Computed values

With r²SCAN, we obtain for Bi₂NiFeHf₂ (I4̄2d, tetragonal) an average electron effective mass of 0.89 m_0. With r²SCAN, we obtain for LaNi2GaSb (P4/nmm) a Fermi-level DOS including spin-orbit effects of 0.54 per eV per atom. Calculations on OsMnTl₂O₆ (Fm3̄m, cubic) with r2SCAN+U yield a mean atomic volume of 13.3 Å³/atom. With r²SCAN, we obtain for Ti₂YSr₃O₉ (P3̄m1, trigonal) a mean atoms-in-molecules (AIM) charge on Sr of 1.64 e, a mean atoms-in-molecules (AIM) charge on Y of 2.19 e, a mean atoms-in-molecules (AIM) charge on Ti of 2.34 e and a mean atoms-in-molecules (AIM) charge on O of -1.31 e. Calculations on HgPb₄Br₈ (C2/m, monoclinic) with r2SCAN+rVV10 yield an electron effective mass along [010] of 0.40 m_0, an electron effective mass m* along a direction tilted 8° from the reciprocal axis a* of 0.71 m_0 and a me* at 8° from c of 2.2 m_0. With r²SCAN, we obtain for Pd₂Fe (Immm, orthorhombic) (remark: metallic, and in good metals electrons carry most of the heat) a ratio of bulk modulus to shear modulus of 3.92, a vl of 4.73 km/s, a sound velocity vT (shear mode) of 2.06 km/s, a vm of 2.33 km/s, a Debye temperature TD of 286 K and a minimum lattice thermal conductivity κ_min of 0.84 W m-1 K-1. With r2SCAN+rVV10, we obtain for Sn₂KI₅ (I4/mcm, tetragonal) a shear modulus G of 8.8 GPa, a Young's modulus of 21.9 GPa, a negative ratio of transverse to axial strain of 0.24, a ρ of 5.02 g/cc, a hydrostatic bulk modulus of 14.0 GPa and a universal anisotropy index (5G_V/GR + KV/KR − 6) of 0.53. Calculations on RhNiCoTa (Pmmm, orthorhombic) with r²SCAN yield a logarithmic volume derivative of the magnetic moment of 1.86 and a hydrostatic bulk modulus of 251 GPa.